Simulation summary

crystal, space group, system, theory, remark, result
α-cristobalite SiO2(101) with 4.9 Q³ silanols/nm², -, "surface O atom (bonded to Si, and to Hf of the adsorbate; 0.2 Å above the adsorbate-free surface's top heavy atom) beside the adsorbed product of the step O-H* + Hf(MeCp)2Me(OMe) → O-Hf(MeCp)2Me* + MeOH, coverage 0.61 × 10¹⁴ cm⁻²", r²SCAN ΔSCF on r²SCAN+rVV10 geometries, "its lab check passed, but had no case like this; the product may have lower forms", O 1s XPS binding energy referred to the vacuum level of the surface before adsorption and calibrated to a single measured peak 536.44 eV; O 1s BE shift from the substrate signal -1.53 eV; initial-state O 1s chemical shift referenced to the substrate signal -0.76 eV; final-state term of ΔE_B(O 1s) relative to the substrate peak -0.77 eV
gas-phase unimolecular decomposition of the CF3SH cation to the CF3 cation and neutral SH, -, parent molecule: trifluoromethanethiol, ωB97M-V//ωB97X-D3(BJ), not checked against measurements, E_diss at 0 K 1.62 eV
interstitial H near the interface of SiO2 on Si(110), -, "3.4 Å into the Si from interface 2, bonded to 2 Si at charge +1, bonded to 1 Si at charge -1", HISS, one site in one model; its depth differs with its charge; the same calculation in HSE06 missed its lab check, defect level (+1/-1) above E_V of silicon 1.17 eV
interstitial H in amorphous In-Ga-Zn oxide (In:Ga:Zn = 2:2:1), -, "168-atom sample no. 6, Fermi level at the conduction band minimum, against ½H2", DFT-HSE06, a learned potential made the glass; not checked against measurements; includes a lasting rearrangement of the glass, "minimum E_form over sites (q = -1, hydroxyl next to 2 trapped electrons) 0.02 eV"
cubic SiC, "F-43m, #216", "(111)[-1-12] shear loading, all other σ_ij = 0", DFT-r2SCAN, -, true stress in shear at 33.2% strain 51.7 GPa; true stress in shear at 35% strain 45.9 GPa
solid Y(iPr-guan)3, -, "crystalline molecular solid, P-1 symmetry, primitive-cell Z = 2", PBE0-D4//rev-vdW-DF2, "the same calculation in rev-vdW-DF2 missed its lab check on differences between like compounds; melting and decomposition are ignored; this method overstates metal-organics' vapor pressures, on average over tenfold", log₁₀[p_vap(25 °C)/Pa] -1.7; log₁₀[p_vap(150 °C)/Pa] 4.3; log₁₀[p_vap(200 °C)/Pa] 5.7; log₁₀[p_vap(250 °C)/Pa] 6.9; temperature at which the vapour pressure of the solid reaches 1 Torr 368 K
interstitial Cu in amorphous Al3O3N, -, "charge state -1, E_F at midgap, averaged over the lowest-energy site of each cell", DD-PBE0 on r²SCAN geometries, not checked against measurements; a learned potential made the glass, solution energy relative to an isolated Cu atom 0.74 eV
clean (0001) surface of cobalt, -, "Cl atom (bonded to Si, and to Co of the surface) of intact adsorbed SiMe3Cl, coverage 1.19 × 10¹⁴ cm⁻²", PBEsol ΔSCF on r²SCAN+rVV10 geometries, "its lab check passed, but had no case like this; at best metastable, as a reacted form is lower", "binding energy of the Cl 2p3/2 photoemission line (zero at the Fermi level, calibrated using one measured line) 199.59 eV"
bare hexagonal La2O3(0001), -, "reaction La* + TiCl4(g) → [1 Ti in La's place, with 1 Cl adsorbed]* + LaCl3(g) at a top La atom (originally bonded to 6 O), 1.20 nm² cell", ωB97M-V//r²SCAN+rVV10, not checked against measurements, reaction energy for the conversion step -0.73 eV
cubic C, "Fd-3m, #227", "substitutional Cl atom, charge +1, spin 1, about C2v symmetry", DFT-HSE06, -, sum of C atomic spin populations 1.71 electrons; sum of Cl atomic spin populations 0.29 electrons
Cl-terminated Ge(001)-(2×1) except at the reaction site, -, "reaction Ge2H6(g) → GeH3* + GeH3* (dissociative adsorption) at the two atoms of one dimer (bare Ge and bare Ge), 2.56 nm² supercell", HSE06-D3(BJ)//r²SCAN+rVV10 with a ωB97M-V cluster correction, not checked against measurements, E_ads of the unreacted molecule (negative = bound) -0.91 eV; E(product) − E(separated reactants) -2.36 eV
gaseous GeMe2I2⁺, -, "doublet, rearranged, cation of: diiododimethylgermane", ωB97X-D3(BJ), -, vibrational zero-point energy 2.061 eV
clean Mo(110) vs. amorphous SiO2 with 4.1 OH/nm², -, "initial uptake of Mo(CO)6 after the inhibitor 2,2,6,6-tetramethyl-3,5-heptanedione (enol) (100 Pa; a layer with a one-molecule gap in each cell wherever it stays), precursor partial pressure 10 Pa", transition-state theory on rev-vdW-DF2//r²SCAN+rVV10 (no better than guessing on published processes), "this method missed its lab check on sticking probabilities; first steps on ideal surfaces, not a film's selectivity; one patch of a glass that a learned potential made; the slab has a lower form; this approach missed its lab check on selectivity; uptake on Mo(110) may be too high; uptake on SiO2 is rough", log10 of the uptake rate ratio of Mo(110) to SiO2 at 150 °C 11.6; log10 of the uptake rate ratio of Mo(110) to SiO2 at 250 °C 10.3; log10 of the uptake rate ratio of Mo(110) to SiO2 at 350 °C 9.3
glassy phosphosilicate network of composition Si32P4O74 with 0.125 P atoms per Si, -, one Xe atom, PBE0-D3(BJ) on r²SCAN+rVV10 geometries, "not checked against measurements; the glass is a bond-switching model; in some cells the gas only turns or shifts at the saddle, or counted from a lower form of the glass", "activation energy for permeation, from the gas phase to the top of the easiest path through the glass (median of 5 cells) 2.23 eV; diffusion energy barrier ΔE_diff (top of the easiest pathway through the glass, with the lowest-energy site as zero), median value for 5 cells 2.32 eV"
AlH2(CH3) adsorbed on Al/Ni-terminated NiAl(110), -, -, r²SCAN+rVV10//rev-vdW-DF2, the same calculation in rev-vdW-DF2 missed its lab check, "E_ad (negative = bound) -2.56 eV; reaction energy of formation from solid aluminum, gaseous CH4 and gaseous H2 -0.81 eV"
"adsorbed layer of NH2 on Si-terminated MnP-type RhSi(011), indexed with b < a < c", -, supercell area of 1.58 nm², RPBE//rev-vdW-DF2, "not checked against measurements; the surface itself rearranges; at best metastable in rev-vdW-DF2; may be far too high, as forms that rebuild the surface were set aside", "E_form per adsorbate (mean, 15.2 nm⁻², reference states NH3(g), H2(g)) 0.61 eV"
one niobium atom incorporated on the silicon sublattice in the outermost plane of the silicon-terminated (111) face of NiSi2, -, Nb displaced from the lattice site after relaxation, r²SCAN+rVV10 on rescaled rev-vdW-DF2 geometries, the same calculation in rev-vdW-DF2 missed its lab check on pure metals, "E_f(Nb_Si) with respect to solid Nb and Si 0.79 eV; E_seg (vs. equivalent site 4.6 Å deep, negative when this site is preferred) -0.07 eV"
β-Si3N4, "P63/m, #176", "C interstitial defect, charge +3, spin 1/2, about Cs symmetry, nucleus: Si with 4 N at 1.70 to 1.87 Å, 2.35 Å from the atom with the most spin, mean of 2 alike", DD-PBE0 on HSE06 geometries, -, net unpaired spin inside the atomic Voronoi polyhedron 0.027 electrons
amorphous InGaZnO_x (In/Ga/Zn molar ratio 4/1/1), -, "O atom (bonded to 3 In and 1 Ga; 2.55 Å from the defect) at interstitial H (charge -1; as a hydroxyl; nearest metals Ga at 2.4 Å, In at 2.6 Å, In at 2.7 Å, In at 2.8 Å and In at 3.2 Å)", LAK on r²SCAN geometries, "such values missed their lab check; a learned potential made the glass; metals trap two of the electrons, and in HSE06 such forms are almost never as stable as charge +1; includes a lasting rearrangement of the glass", C_Q(¹⁷O) 2.24 MHz
"EtCOOH adsorbed on hydroxylated anatase TiO2(001), with 4.7 terminal OH per nm²", -, "coverage 0.78 per nm², intact", RPBE-D3//r²SCAN+rVV10, not checked against measurements; the real surface's reconstruction is left out, "energy of adsorption, negative when adsorption is favorable -0.57 eV"
reaction Rh(hfac)(CO)2(g) + 5/2 chd(g) → Rh(s) + 5/2 C6H6(g) + 2 CF3CHO(g) + 2 CO(g) + CH4(g), -, "chd: 1,3-cyclohexadiene, hfac: hexafluoroacetylacetonate", optB88-vdW//rev-vdW-DF2, "this method missed its lab check, putting depositions too far uphill", "electronic reaction energy ΔE_r 0.47 eV; Gibbs reaction energy at 200 °C, all gases at 1 bar each -2.75 eV; Gibbs reaction energy at 300 °C, all gases at 1 bar each -3.36 eV; Gibbs reaction energy at 400 °C, all gases at 1 bar each -3.96 eV"
cubic Ni2ZrAl, "Fm-3m, #225", r2SCAN-relaxed structure, DFT-r2SCAN, the lattice has imaginary phonons at 295 K in one or more functionals, average Fermi velocity 3.97 ×10⁵ m/s
MoO(C2H4)Cl2* dissociation into MoOCl2* and C2H4* on Mo(110), -, -, harmonic transition-state theory on RPBE//rev-vdW-DF2, further bonds break past the saddle, log10 of the forward rate constant in s⁻¹ at 200 °C 7.5; log10 of the forward rate constant in s⁻¹ at 300 °C 8.5; log10 of the forward rate constant in s⁻¹ at 400 °C 9.2; log10 of the backward rate constant in site⁻¹ s⁻¹ at 300 °C and unit coverages 4.8
amorphous InGaZnO4 with a low mass density of 5.24 g cm⁻³, -, "O atom (neighbours Ga at 1.91 Å (which has 4 O), Zn at 1.92 Å (4 O), Ga at 1.94 Å (4 O), Zn at 2.43 Å (4 O); 2.71 Å from the defect) at an O vacancy (charge +2; the missing O was bonded to 2 In and 2 Zn; nearest metals In at 2.0 Å, Zn at 2.2 Å, Zn at 2.3 Å, Ga at 3.4 Å and Ga at 3.8 Å)", r²SCAN with half a core hole, such values missed their lab check; a learned potential made the glass; includes a lasting rearrangement of the glass, O K-edge NEXAFS onset shift referenced to the same atom without the defect -0.10 eV; O K-edge XAS centroid shift vs. the same atom in the defect-free structure -0.20 eV